- In-Ga-Zn oxide (amorphous, 4:2:3 metal atomic ratio), O atom (bonded to 3 In and 1 Ga; 2.66 Å from the defect) at an O vacancy holding one H (charge -1; as H on metal; the missing O was bonded to 3 In and 1 Zn; nearest metals In at 2.2 Å, In at 2.2 Å, Zn at 2.3 Å, In at 2.3 Å and Ga at 3.2 Å): r2SCAN (remark: such values missed their lab check; a learned potential made the glass; it may ionize in a larger cell; metals trap two of the electrons, and in HSE06 such forms are almost never as stable as charge +1) ¹⁷O QCC (C_Q) 1.63 MHz, ηQ 0.81
- entrance-channel complex of the gas-phase MoO2Br2 + HCOOH → MoO2(HCOO)Br + HBr protolysis, spin multiplicity 1: ωB97M-V//ωB97X-D3(BJ) (remark: not checked against measurements) H_rel (298 K, separated reactants as zero) -45.5 kJ mol⁻¹
- interstitial O in non-crystalline In-Ga oxide of metal ratio In:Ga = 1:5, peroxide configuration when the defect charge is 0, one O coordinated to Ga at 1.91 and 2.04 Å, the other to Ga at 2.08 and 2.21 Å, Fermi energy at the conduction band edge, relative to ½O2: HISS (remark: a learned potential made the glass; not checked against measurements, and a related check on crystals missed; one site in one model; includes a lasting rearrangement of the glass) E^f (q = 0) 0.70 eV, E^f (q = -2) -2.56 eV
- HfRhGe (P-62m, #189), structure optimized with r2SCAN: LAK resistivity–mean free path product for transport along a, constant-λ approximation 25.9 ×10⁻¹⁶ Ω m², ρλ along the c axis at constant λ 13.2 ×10⁻¹⁶ Ω m², ρ×λ figure of merit (constant mean free path, from the isotropic average of the conductivity tensor) 19.6 ×10⁻¹⁶ Ω m²
- the reaction NiCl2* → NiCl* + Cl* on Al/Ni-terminated NiAl(110): RPBE//rev-vdW-DF2 (remark: this method puts whole depositions too far uphill) energy change of the surface reaction, each species adsorbed on its own 0.25 eV
- Mo((CH3)3CN)Cl2* → MoCl2* + (CH3)3CN* on Mo(110): harmonic transition-state theory on r²SCAN+rVV10//rev-vdW-DF2 (remark: the same calculation in rev-vdW-DF2 missed its lab check on barriers) log10 of the reverse rate constant in s⁻¹ at 300 °C, per site at unit coverages 0.2
- wurtzite-type ZnO with lithium substituted on 4.17% and scandium on 4.17% of the cation sites, fully relaxed, single Zn44Li2Sc2O48 SQS, single domain: HSE06 (remark: the same calculation in r2SCAN+rVV10 missed its lab check) piezo coefficient d33 11.6 pm/V, piezo coefficient d31 -5.4 pm/V, piezo coefficient d15 -9.9 pm/V, effective d33,f of a film clamped by its substrate, along c 6.20 pm/V
- glassy InGaZnO4, O atom (neighbours Ga at 1.87 Å (which has 4 O), Ga at 1.92 Å (4 O), In at 2.11 Å (5 O); 2.56 Å from the defect) at an O vacancy (charge +2; the missing O was bonded to 2 In and 2 Ga; nearest metals Ga at 2.2 Å, In at 2.3 Å, Ga at 2.3 Å, In at 2.7 Å and Zn at 3.0 Å): LAK on r²SCAN geometries (remark: such values missed their lab check; a learned potential made the glass; includes a lasting rearrangement of the glass) ¹⁷O QCC (C_Q) 6.18 MHz, ηQ 0.33
- gas-phase reaction InMe2F → InMeF + Me: ωB97M(2)//PBE0-D3(BJ) (remark: not checked against measurements) BDE at 298 K 265.5 kJ mol⁻¹
- an O vacancy near the interface of SiO2 on Si3N4, 1.5 Å into the amorphous SiO2 from interface 1, at a site bonded to 2 Si, Fermi level at the VBM of amorphous Si3N4, against O2 molecules: r2SCAN (remark: one site in one model; the carrier is trapped on other atoms nearby; not checked against measurements) defect formation energy E_f for q = +1 6.55 eV
- LiNbO3 (lithium niobate) (R3c, #161), LiNbO3-type phase, stretched in the [2-1-10] direction under uniaxial stress conditions: r2SCAN (remark: on a k-mesh that may miss the band edges) computed bandgap under a tensile strain of 0% 4.00 eV, computed bandgap under a tensile strain of 1% 4.00 eV, computed bandgap under a tensile strain of 2.5% 3.93 eV, computed bandgap under a tensile strain of 5% 3.86 eV, computed bandgap under a tensile strain of 6.2% 3.85 eV, computed bandgap under a tensile strain of 7.5% 3.84 eV
- hydroxylated monoclinic ZrO2(-111), with 4.5 bridging OH per nm², reaction [C2H3O2]* + Zr(NMe2)4 → NMe2* + [C2H3O2]Zr(NMe2)3* (Zr(NMe2)4 = tetrakis(dimethylamido)zirconium) at a full inhibitor layer of acetic acid (bound by AcOH + OH* → C2H3O2* + H2O; 4.5 per nm²), less one molecule per cell,, 1.33 nm² cell, gas at 10 Pa: transition-state theory on ωB97M-V//r²SCAN+rVV10 (remark: not checked against measurements; from a constrained structure, not a true saddle; the constraint may raise the top; with estimated vibrations) log10 of the surface reaction rate constant relative to the adsorbed state, k in s⁻¹, T = 250 °C 2.1